DFT results

| crystal | space group | system | functional | remark | result |
|---|---|---|---|---|---|
| dissociative electron attachment to gas-phase RuO2F2 yielding RuO2F⁻ + F | - | - | CCSD(T)//ωB97X-D3(BJ) | not checked against measurements; some of this molecule's thresholds have a large triples correction | thermochemical threshold E_th(0 K) 0.00 eV |
| perovskite-type CaZrO3 | - | film orientation: (110), biaxial strain: 0%, SG: P-1 | DFT (PBEsol) | not checked against measurements | computed E_g 4.0 eV |
| wurtzite AlN | P63mc | Zr on Al's site next to a vacancy of N, in its lowest form at each charge | hybrid DFT (HSE06) | not checked against measurements | lowest principal elastic dipole moment at charge 0 (positive sign: defect expands the lattice) 4.8 eV; intermediate eigenvalue of the elastic dipole tensor in charge state 0 (positive for lattice expansion) 7.6 eV; highest principal component of the elastic dipole tensor, P_max (charge state 0, positive for expansion of the host) 12.8 eV |
| gas-phase reaction Cu(NEt2) → Cu(NHEt) + C2H4 | - | - | r2SCAN-D4//PBE0-D3(BJ) | not checked against measurements | ΔH(298 K) of reaction 88.6 kJ/mol |
| gaseous AlCl(NHtBu)⁻ | - | singlet, anion of: (tert-butylamido)chloroaluminium | ωB97X-D3(BJ) | - | zero-point energy 3.782 eV |
| gallium(III) nitride (GaN) | - | missing nitrogen atom complexed with an indium atom occupying a gallium lattice site, spin magnetic moments of 1 and 0 μB in charge states +2 and +1, respectively | DD-r2SCAN + one-dimensional multiphonon theory with HSE06 coupling | such values missed their lab check badly, and real capture can be far faster | direct multiphonon-emission cross section for valence-band hole capture at 300 K, q = +1 1.8e-19 cm² |
| beta-silicon nitride | P6_3/m | interstitial gold atom, charge -2, spin 1/2, about Cs symmetry, nucleus: Si with 4 N at 1.69 to 1.75 Å, 3.17 Å from the atom with the most spin, mean of 2 alike | DD-PBE0 on HSE06 geometries | this charge is never the stable one; the isotropic part lacks core polarization | Fermi-contact hyperfine coupling a for silicon-29 -55.3 MHz; anisotropic ²⁹Si hyperfine constant b (A∥ = a + 2b) -2.90 MHz |
| clean Ge-terminated Si(001)-(2×1) | - | reaction P (adatom) + Ge (top layer) → P (top layer) + Ge (adatom) (incorporation of an adatom), surface cell area 2.36 nm² | r2SCAN+rVV10 | not checked against measurements | incorporation energy ΔE (exothermic negative) -0.56 eV |
| TiO2 (anatase, 12 f.u.) with 2 of the Ti sites occupied by Er and 1 of the O sites vacant | - | most stable of the configurations tested, unstressed, P1 space group | r2SCAN+rVV10 | not checked against measurements | effective coordination number of Er 5.8; maximum deviation of erbium from its ideal crystallographic position 0.23 angstrom; maximum deviation of oxygen from its ideal crystallographic position 0.64 angstrom |
| adsorbed CO on the Al-terminated γ-TiAl(110) surface | - | - | detailed balance with unit sticking on RPBE//rev-vdW-DF2 | the same calculation in rev-vdW-DF2 missed its lab check on binding energies | log10 k_des(200 °C) in s⁻¹ 7.4; log10 k_des(300 °C) in s⁻¹ 9.0; log10 k_des(400 °C) in s⁻¹ 10.1 |
| gaseous Ru(Me-amd)(CO) | - | name: carbonyl(N,N'-dimethylacetamidinato)ruthenium | ωB97M-V//ωB97X-D3(BJ) | - | ground state multiplicity M 2 |
| S-site O in free-standing 1T-PtS2 single layer | - | - | r2SCAN+rVV10 | not checked against measurements | formation energy for q = 0, chemical potentials from O2 gas and α-S 0.05 eV |